Simulation summary

Within MS1, a trigonal KNaRbSb(10-10) slab (#164) (thickness t = 9.7 Å) is found to have a computed energy gap of 0.29 eV.